First-principles data

CuAu-I ordered InGaAs2 [P-4m2], Te(As)–V(In) center, In and Ga in alternate (001) planes (the real alloy is mostly random), charge -2, atom: Te with 2 Ga at 2.68 Å and 1 In at 2.81 Å, part of the defect; r²SCAN; Bader charge of Te (ground state) -0.42 e
zinc-blende cadmium telluride, V(Cd) center, defect charge of -2; r²SCAN; Bader charge of Te (mean over 4 atoms 2.6 Å from the defect's centre) -0.52 e; Bader charge of Cd (mean over 12 atoms 4.5 Å from the defect's centre) 0.58 e
ruthenium [P6_3/mmc], Te substituting for Ru at the (10-11) coherent twin boundary; r²SCAN; Bader charge of Te (on the tighter site in the fault plane) 0.17 e; distance from Te to its nearest atom (on the tighter site in the fault plane) 2.594 Å; Bader charge of Te (far from the fault) 0.16 e; distance from Te to its nearest atom (far from the fault) 2.706 Å; relaxation volume (far from the fault) 6.2 Å³